DFT results

Within DFT-r2SCAN, the 2H-NaTaS2(0001) surface (remark: may be polar) is found to have a γ_surf of 1.09 J/m^2.